First-principles data

Calculations on C14H16CdN2O6 (P2_1/c, no. 14) with r2SCAN+rVV10 yield a theoretical least direct gap of 3.71 eV.
Calculations on CaHg3 (P6_3/mmc, no. 194) with r²SCAN yield a states at the Fermi level of 0.41 per eV per atom.
Calculations on PdPt5Cu6 (P2/m) with r²SCAN yield a unscreened plasma energy of free electrons of 6.24 eV, a least unscreened plasma energy over polarisations of 5.82 eV, a plasmonic quality −ε1/ε2 at 633 nm of 0.69, a sunlight absorbed by an opaque piece of 30 %, a daylight through a 10 nm film of 28 % and a width of hyperbolic range of 0.00 eV.
Calculations on KPaUO6 (Imma, no. 74) with r2SCAN shifted to the HSE06 gap yield a refractive index at long wavelengths of 1.89, an electronic permittivity of 3.56, a refractive index at 589 nm of 1.94, a birefringence at long wavelengths of 0.004, a birefringence at 589 nm of 0.011 and a Abbe number of 24.